DFT results

crystal  system  theory  remark  result
otherwise clean 2×1-reconstructed Ge(001) under an in-plane strain of −3.0%  reaction H* + H* → H2(g) (recombinative desorption) at neighbouring atoms of two dimers in one row (Ge-H and Ge-H), 2.41 nm² supercell  HSE06-D3(BJ)//r2SCAN+rVV10  r2SCAN+rVV10 missed its lab check on barriers; a state with two lone dangling bonds may have a lower, spin-polarized form; its electronic state is in doubt  ΔE‡ 1.97 eV; reverse reaction barrier relative to the adsorbed product state 1.01 eV
Si0.5Ge0.5(100) surface with OH on the Si atom and H on the Ge atom of every dimer, on alternating sides of the dimer row  etch step (*Ge)(*GeH)(*Si)Si(OH) + HF(g) + H2O(g) → (*Ge)(*GeH)SiF(OH) + *SiH + H2O(g) (HF breaking the Si-Si back bond, with H2O as the proton's relay), 1.22 nm² surface cell, reaction at Si breaking its 2.36 Å bond, initial-state bond distances 1.66 Å (O), 2.36 Å (Si), 2.40 Å (Ge) and 2.47 Å (Ge)  r2SCAN+rVV10  this method missed its lab check on barriers; one random arrangement of the alloy; other bonds change too  activation energy from the adsorbed state 1.54 eV; ΔETS vs. isolated reactants 0.20 eV; activation energy of the reverse reaction starting from the adsorbed products 1.76 eV
hydroxylated α-cristobalite SiO2(101) with 4.9 single silanols per nm²  reaction O-SiH2(NEt2)* → O-SiH2(NHEt)* + CH2=CH2 (alkene elimination; following O-H* + SiH2(NEt2)2 → O-SiH2(NEt2)* + HNEt2; the grafted Si is bonded to one O of the surface), 1.63 nm² supercell  ωB97M-V//r2SCAN+rVV10 with a CCSD(T) cluster correction  not checked against measurements  ΔE‡ 2.35 eV; reverse reaction barrier relative to the adsorbed product state 1.55 eV
clean W(110)  reaction Si(nPr)Cl3 → SiC3H7Cl* + Cl* + Cl* (in which further bonds part too; Si(nPr)Cl3 = trichloro(propyl)silane), surface cell area 1.13 nm²  r2SCAN+rVV10  this method missed its lab check on barriers; a lower path may exist  activation barrier from the adsorbed state 0.36 eV; saddle-point energy relative to the isolated reactants -0.64 eV
amorphous InGaZnO4 with no adsorbates or capping groups  etch step Br2(g) → Br (on 1 In and 1 Zn) + Br (on 1 O) (Br2 breaking its Br-Br bond), cell area 1.16 nm²  HSE06-D3(BJ)//r2SCAN+rVV10  not checked against measurements; a lower path may exist; one patch of a glass that a learned potential made  activation barrier (from an intermediate) 0.49 eV; ΔETS vs. isolated reactants -1.06 eV; reverse activation barrier measured from an intermediate state 0.15 eV; effective barrier (largest energy rise from an earlier to a later state along the pathway) 0.49 eV
H-terminated Si(100)-(2×1), one H per surface dimer atom  reaction Si-H* + RuCpEt(CO)2 → Si-RuEt(CO)2* + CpH (RuCpEt(CO)2 = dicarbonyl(cyclopentadienyl)(ethyl)ruthenium), surface cell area 1.18 nm²  ωB97M-V//r2SCAN+rVV10  r2SCAN+rVV10 missed its lab check on barriers  activation barrier from the adsorbed state 2.19 eV; saddle-point energy relative to the isolated reactants 1.57 eV
β-Si3N4(0001) surface terminated with 6.0 OH nm⁻² and 6.0 NH nm⁻²  reaction Ru(dmbd)(CO)3 → Ru(dmbd)(CO)2* + CO (Ru(dmbd)(CO)3 = tricarbonyl(2,3-dimethylbutadiene)ruthenium), surface cell area 1.50 nm²  HSE06-D3(BJ)//r2SCAN+rVV10  r2SCAN+rVV10 missed its lab check on barriers; the slab has a lower form  activation barrier from the adsorbed state 1.58 eV; saddle-point energy relative to the isolated reactants 0.90 eV
AlN(0001), with NH2 on three in four of the top Al atoms and NH3 on the rest  reaction RuCpEt(CO)2 → Ru(C5H5)Et(CO)* + CO (RuCpEt(CO)2 = dicarbonyl(cyclopentadienyl)(ethyl)ruthenium), 1.00 nm² cell  ωB97M-V//r2SCAN+rVV10  r2SCAN+rVV10 missed its lab check on barriers; a lower path may exist; the polar slab has an unscreened field  activation barrier from the adsorbed state 1.95 eV; saddle-point energy relative to the isolated reactants 1.24 eV
clean Cu(111)  reaction [C6H4S]H* + RuO4 → [C6H4S]ORuO2(OH)* at a full inhibitor layer of benzenethiol (bound by PhSH → C6H5S* + ½ H2; 5.4 per nm²), surface cell area 1.48 nm²  r2SCAN+rVV10  not checked against measurements; the adsorbed precursor is ionized, so this holds only at about one per cell  activation barrier from the adsorbed state 1.01 eV
clean (11-20)-oriented GaN surface  reaction Mg(C5H5)2(g) → MgC5H5* + C5H5* (dissociative adsorption; MgC5H5 goes to the Ga atom and C5H5 to the N atom) at two top atoms that surface each other across a trough (bare Ga and bare N), 1.14 nm² supercell  ωB97M-V//r2SCAN+rVV10  r2SCAN+rVV10 missed its lab check on barriers; a higher saddle may lie on the way; a lower path may exist; crowded by its periodic images; one fragment hasn't reached its own site; the saddle covers only a later part of the step  activation energy from the adsorbed state 3.10 eV; energy of the transition state above the separated reactants 1.12 eV; activation energy of the reverse reaction 1.90 eV; overall reaction barrier, maximum energy rise from any state to a subsequent state 3.10 eV
InP(100)-(2×2), ending in P dimers with one H each  etch step *In + *PH + HF(g) + HF(g) → *In-F + *PH-H + HF(g) (HF splitting its H-F bond over In and PH, with a second HF as the proton's relay), 1.39 nm² supercell  r2SCAN+rVV10  not checked against measurements  activation energy from the adsorbed state 0.76 eV; ΔETS (relative to the separated reactants) -0.29 eV; activation energy of the reverse reaction, measured from an intermediate 0.94 eV
unmodified (10-10) surface of B4-type (wurtzite) ZnO  ligand transfer O* + NbF5 → O-NbF4* + F*, which hands F to a top Zn atom (originally bonded to 3 O), 1.34 nm² supercell  RPBE//r2SCAN+rVV10  not checked against measurements; a higher saddle may lie on the way  activation energy from the adsorbed state 0.43 eV; ΔETS (relative to the separated reactants) -0.65 eV; activation energy of the reverse reaction 0.30 eV
Pt(111), with a quarter layer of O in fcc hollows (2×2)  etch step *Pt + *OH + HF(g) → *Pt-F + H2O(g) (HF turning OH into H2O; once the site has reacted with 1 HF), 1.07 nm² cell  RPBE//r2SCAN+rVV10  not checked against measurements; a lower path may exist; its electronic state is in doubt  activation energy from the adsorbed state 0.06 eV; ΔETS (relative to the separated reactants) 0.02 eV; activation energy of the reverse reaction, measured from the adsorbed products 0.52 eV; effective barrier including desorption, defined as the largest rise from any state to a later state 0.69 eV
otherwise bare GaAs(110)  reaction H* + H* → H2(g) (recombinative desorption) at two bonded surface atoms (Ga-H and As-H), 1.35 nm² supercell  RPBE//r2SCAN+rVV10  r2SCAN+rVV10 missed its lab check on barriers; a higher saddle may lie on the way  ΔE‡ 1.28 eV; reverse reaction barrier relative to the adsorbed product state 1.37 eV
4H-SiC(0001) surface with each topmost Si atom terminated by one H atom  etch step (*C)2SiF2 + HF(g) → (*C)SiF3 + *CH (HF breaking the Si-C back bond; once the site has reacted with 1 HF), cell area 0.98 nm²  RPBE//r2SCAN+rVV10  r2SCAN+rVV10 missed its lab check on barriers; on the hexagonally stacked one of this polytype's two terraces  activation energy from the adsorbed state 2.41 eV; ΔETS vs. isolated reactants 2.37 eV
a-Al2O3 with an areal fluorine density of 7.2×10¹⁴ cm⁻²  ligand transfer F* + SnCl4 → Cl* + SnFCl3, which hands Cl to a top Al atom (originally bonded to 2 O and 2 F), 1.11 nm² supercell  HSE06-D3(BJ)//r2SCAN+rVV10  r2SCAN+rVV10 missed its lab check on barriers; a higher saddle may lie on the way; a lower path may exist; one patch of a glass that a learned potential made; the surface is metastable, as it has a lower form  activation energy from the adsorbed state 0.81 eV; ΔETS (relative to the separated reactants) 0.02 eV; activation energy of the reverse reaction, measured from the adsorbed products 0.64 eV; effective barrier including desorption, defined as the largest rise from any state to a later state 1.34 eV
amorphous HfO2 with 6.7 OH per nm²  reaction Ta(NMe2)5 → Ta(NMe2)4* + NMe2* (with one of the surface's OH pulled off it and onto the Ta, so that the unit has no bond to the surface; Ta(NMe2)5 = pentakis(dimethylamido)tantalum), 1.19 nm² cell  ωB97M-V//r2SCAN+rVV10  r2SCAN+rVV10 missed its lab check on barriers; a lower, reacted state exists; one patch of a glass that a learned potential made  activation barrier from the adsorbed state 0.93 eV
Ru(0001) with a terrace F density of 1.0 per nm²  etch step *RuO3 + *F → RuO3F(g) (the Ru is an adatom, and takes F from the terrace), 1.01 nm² supercell  RPBE//r2SCAN+rVV10  not checked against measurements; other bonds change too  kinetic barrier 0.54 eV
clean Co(0001)  reaction C6H17N2Si* + H2O → SiMe2(NMe2)2 + OH* at a full inhibitor layer of bis(dimethylamino)dimethylsilane (bound by SiMe2(NMe2)2 → SiC6H17N2* + ½ H2; 0.7 per nm²), surface cell area 1.47 nm²  rev-vdW-DF2//r2SCAN+rVV10  r2SCAN+rVV10 missed its lab check on layers' densities and losses  activation barrier from the adsorbed state 1.05 eV; saddle-point energy relative to the isolated reactants 0.65 eV; ΔEr for forming the adsorbed products from the non-interacting reactants -0.80 eV; ΔE_rxn (separated reactants → separated products) 0.31 eV; by-product desorption energy 1.11 eV
borophosphosilicate glass with three B and two P to 14 Si (modelled as Si28B6P4O75)  reaction P=O + H2O → P(OH)-OH of one molecule with one P=O bond, at one 1.45 Å bond picked as typical, with the attacked P bonded to O at 1.45, O at 1.57, O at 1.57 and O at 1.58 Å, and the double bond's O to P at 1.45 Å, the 1st of 2 such  rev-vdW-DF2 on r2SCAN+rVV10 geometries  barely checked against measurements; the glass is a bond-switching model; other bonds change too; probably about 0.2 eV too low, to judge by coupled cluster on molecules; includes the molecule's move from another atom, where it may react more easily  activation energy relative to the molecule's lowest-energy state next to the bond 1.35 eV
Mo(110) with a terrace Br density of 3.6 per nm²  etch step *MoBr3 + *Br → MoBr4(g) (the Mo is an adatom, and takes Br from the terrace), 1.12 nm² supercell  RPBE//r2SCAN+rVV10  not checked against measurements  activation energy from an intermediate 0.31 eV; activation energy of the reverse reaction, measured from an intermediate 0.48 eV
organosilicate glass (SiCOH) with CH3/Si = 2/3 (Si27C18O45H54 model)  reaction Si-CH3 + CH3OH → Si-OCH3 + CH4 of one molecule with one Si-CH3 bond, reaction at the bond whose TS lies lowest of those examined  rev-vdW-DF2 on r2SCAN+rVV10 geometries  barely checked against measurements; the glass is a bond-switching model; probably about 0.2 eV too low, to judge by coupled cluster on molecules  activation energy relative to the molecule's lowest-energy state next to the bond 1.97 eV
clean Al(111)  reaction HfCl4 → HfCl3* + Cl* (dissociative adsorption), 1.10 nm² supercell  r2SCAN+rVV10  this method missed its lab check on barriers  activation energy from the adsorbed state 0.38 eV; energy of the transition state above the separated reactants -0.50 eV; activation energy of the reverse reaction 0.06 eV; overall reaction barrier, maximum energy rise from any state to a subsequent state 0.38 eV
amorphous WO3 with 4.1 OH per nm² (a model of tungsten's native oxide)  reaction Mo(NtBu)2(NMe2)2 → Mo(NtBu)2(NMe2)* + NMe2* (Mo(NtBu)2(NMe2)2 = bis(tert-butylimido)bis(dimethylamido)molybdenum), 1.46 nm² cell  r2SCAN+rVV10  this method missed its lab check on barriers; a lower path may exist; one patch of a glass that a learned potential made  activation barrier from the adsorbed state 0.46 eV; saddle-point energy relative to the isolated reactants -1.08 eV